Computed values

AlAs (F-43m) with C replacing 1.56% of the As atoms (3.4×10²⁰ cm⁻³), without spin-orbit coupling, periodic arrangement of neutral dopant atoms, undoped bulk r2SCAN cell dimensions by TASK on r²SCAN geometries (remark: not checked against measurements) => number of free holes per dopant atom 1
β-Ga2O3, Sn–N complex (Sn_{Ga}–N_{O}), charge +1, spin 1/2, on the Ga site with 6 O at a mean 2.00 Å and the O site with 3 Ga at a mean 1.87 Å, about Cs symmetry, nucleus: O with 3 Ga at 1.85 to 1.98 Å, 2.66 Å from the atom with the most spin by DD-PBE0 on HSE06 geometries => isotropic part of the ¹⁷O hyperfine tensor -23.5 MHz, uniaxial hyperfine constant b of the oxygen-17 nucleus (A∥ = a + 2b) -10.2 MHz, e²qQ/h for ¹⁷O 5.25 MHz, spin density integrated over the atom's Voronoi cell 0.058 electrons
initially clean GaAs(110) with 5.9 Cl atoms added per nm², recoil ejection of GaCl from the surface, 4.296 eV recoil of GaCl as a whole along the outward surface normal, with 2 Ga-As and 1 Ga-Cl bonds to the surface and Ga 1.95 Å below the highest atom, 1.35 nm² cell, 0 K, single trajectory by r²SCAN molecular dynamics => magnetisation integrated within the GaCl group's atomic spheres at t = 21.09 fs 0.00 μ_B, magnetisation integrated within the GaCl group's atomic spheres at t = 42.07 fs 0.00 μ_B, magnetisation integrated within the GaCl group's atomic spheres at t = 66.58 fs 0.00 μ_B, magnetisation integrated within the GaCl group's atomic spheres at t = 102.31 fs 0.16 μ_B, magnetisation integrated within the GaCl group's atomic spheres at t = 151.43 fs 0.00 μ_B, magnetisation integrated within the GaCl group's atomic spheres at t = 205.01 fs 0.00 μ_B
cubic Sc2O3, substitutional Ru on the Sc site (Ru_{Sc}), at the 8a Wyckoff position, CN = 6 (O), d_avg = 2.12 Å, growth conditions most favourable for incorporation, Δμ(Ru) = 0 eV, Δμ(Sc) = -6.96 eV, zero = pure element by r²SCAN with HSE06 band edges (remark: not checked against measurements) => E_form at the VBM (q = -4) 20.68 eV, formation energy for EF in the middle of the band gap 0.72 eV
interstitial O atom in the vicinity of the a-Al2O3/a-InGa3Zn2O8 interface, 2.2 Å from interface 1 inside amorphous InGa3Zn2O8, coordinated by 1 Al + 1 In + 1 Zn in the +2 charge state and by 2 Al + 1 Ga + 1 Zn in the -2 state by HISS (remark: one site in one model; includes a wider rearrangement of the stack; the defect moves or rebonds away from this site; not converged with the cell's size; the same calculation in HSE06 missed its lab check) => effective correlation energy U (negative for negative-U behavior), charge state +1 -0.35 eV
amorphous HfO2 on amorphous SiO2, O atom (bonded to 3 Hf at 2.01 to 2.22 Å; 2.3 Å from the defect's centre; 2.3 Å into the amorphous HfO2 from the interface) at an O vacancy with added H (charge -1; 1.5 Å into the amorphous HfO2 from the interface) in a stack by r²SCAN ΔSCF on HSE06 geometries (remark: atoms' shifts narrowly missed their lab check; one small model of the interface) => O 1s chemical shift relative to the same atom in the absence of the defect 0.25 eV
adsorbate-free GaSb(110), reaction H2O(g) → OH* + H* (dissociative adsorption; OH goes to the Ga atom and H to the Sb atom) at two bonded surface atoms (bare Ga and bare Sb), lateral cell area of 1.58 nm² by r²SCAN+rVV10 => ZPE shift of the forward reaction barrier, from the adsorbed state -0.19 eV, zero-point vibrational energy (ZPVE) correction to the TS energy, relative to the separated reactants -0.10 eV, ZPE contribution to the adsorption energy of the precursor state before reaction 0.09 eV, change in zero-point energy from the separated reactants to the product -0.05 eV
Ge- and Ce-codoped o-Hf0.5Zr0.5O2 (Pca2₁), Ge at 3.12% and Ce at 3.12% of the cation sublattice, stress-free, one SQS (Hf15Zr15GeCeO64), homogeneous switching, polar layers become spacers and spacers become polar by DFT (LDA) (remark: not checked against measurements) => energy offset of the reversed-polarization state from the starting state, without dopant migration 2.4 meV per formula unit, ferroelectric polarization Ps along c, half of the total reversal 2P_s 51.8 μC/cm2
beta-Si3N4, Ge–C complex (Ge_{Si}–C_{Si}), total spin moment of 1 μB in the +1 charge state and 0 μB in the 0 charge state, with a metastable structure in the 0 charge state by hybrid DFT (HSE06) => ΔQ (+1/0) 4.00 amu^½ Å, maximum atomic displacement between charge states +1 and 0 0.68 Å
reactant complex of the gas-phase abstraction Co(Me-amd)2 + OH → Co(CH3NC(CH3)NCH2)(Me-amd) + H2O, triplet; Me-amd: N,N'-dimethylacetamidinate by ωB97X-V => r_Co–O (extra reactant–reactant bond) 1.78 Å, bond order (Mayer) of the additional Co···O bonding interaction between the reactants 1.12, total Hirshfeld charge of the reactant 1 fragment 0.25 e, excess of spin-up over spin-down electrons on the first reactant's atoms 1.89
the reaction Si3H8* → SiH3SiHSiH3* + H* on Ru/Si-terminated CsCl-type RuSi(110) precovered with 12.3 O per nm², 0.97 nm² cell by r²SCAN+rVV10//rev-vdW-DF2 (remark: not checked against measurements; the surface itself rearranges; the layer rearranges into a lower form than its reference; an adsorbed state may be short-lived; it may split as it lands; the layer has a lower arrangement that the search missed; the search may have missed a lower arrangement of the layer; may include a further rebuilding of the surface) => ΔEr (each adsorbed species calculated separately) -0.67 eV
reaction Ni(Me-amd)2* → Ni(Me-amd)* + Me-amd* on Ni/Si-terminated NiSi(111) precovered with 5.2 Cl per nm², 1.54 nm² cell, Me-amd: N,N'-dimethylacetamidinate by harmonic transition-state theory on rev-vdW-DF2 (remark: this method missed its lab check on clean surfaces' barriers; the layer rearranges into a higher form than its reference, and a lower one may exist; the saddle has no imaginary mode on a rigid slab; the surface itself rearranges; the search may have missed a lower arrangement of the layer; may be too fast, as any rise to the separated fragments isn't counted) => log10 of the forward rate constant in s⁻¹ at 200 °C 11.5, log10 of the forward rate constant in s⁻¹ at 300 °C 11.7, log10 of the forward rate constant in s⁻¹ at 400 °C 11.9
the aqueous oxidation of the Si-Si bond of SiH2(SiH3)-SiH3 (a cluster model of silicon) by H2O2, no further explicit waters, etchant at 1 mol/L, one-step oxidation by ωB97M-V/SMD//B3LYP-D4 (remark: this method missed its lab check) => electronic energy change on forming the reactant complex from the isolated reactants -11.3 kJ mol⁻¹, electronic energy of the transition state relative to the separated reactants (2 Si-O bonds form, Si-Si breaks and O-O breaks) 113.8 kJ/mol, relative electronic energy of the product complex (separated reactants set to zero) -514.6 kJ mol⁻¹
the gas-phase ligand exchange Rh(CH2CHCH2)3 + GeH4 → RhH(CH2CHCH2)2 + GeH3CH2CHCH2 by transition-state theory with Eckart tunneling on PW6B95-D3(BJ)//ωB97X-D3(BJ) (remark: not checked against measurements; part of the path wasn't followed, so the barrier may be higher) => log10 k at 100 °C (high-pressure limit, k in cm³ molecule⁻¹ s⁻¹) -27.2, log10 k at 200 °C (high-pressure limit, k in cm³ molecule⁻¹ s⁻¹) -24.4, log10 k at 300 °C (high-pressure limit, k in cm³ molecule⁻¹ s⁻¹) -22.5, log10 k at 400 °C (high-pressure limit, k in cm³ molecule⁻¹ s⁻¹) -21.2
the reaction Co(Me-amd)2(g) + 4 O2(g) → Co(s) + 4 CO2(g) + 4 HCN(g) + 7 H2(g), Me-amd: N,N'-dimethylacetamidinate by RPBE//rev-vdW-DF2 (remark: this method missed its lab check, putting depositions too far uphill) => reaction energy from total electronic energies -10.26 eV, reaction free energy at 200 °C with each gas at 1 bar -17.93 eV, reaction free energy at 300 °C with each gas at 1 bar -19.20 eV, reaction free energy at 400 °C with each gas at 1 bar -20.48 eV
α-cristobalite SiO2(101) with 4.9 single silanols per nm², band of the Si-O stretch of OH bonded to Si (mixed with the bend of OH bonded to Si; motion of the slab's own bonds; 5 modes per cell) at the reacting site before the step O-H* + Si(nPr)Cl3 → O-SiCl3* + C3H8, 1.6 nm² cell by r²SCAN+rVV10 (remark: such values missed their lab check in r2SCAN+rVV10) => harmonic wave number of the lowest-energy mode in the band 891 cm⁻¹, upper end of the band's harmonic frequency range 957 cm⁻¹